Formula; System; Theory; Shortest bond from adsorbate Ru to surface Ru [Å]; Shortest bond from adsorbate C to surface Ru [Å]; Ru-C bond length within the adsorbate [Å]; Longest C-C bond length within the adsorbate [Å]
Ru(dmpd) adsorbed on Ru(10-15); dmpd: 2,4-dimethylpentadienyl; rev-vdW-DF2; 2.46; 2.14; 2.10; 1.52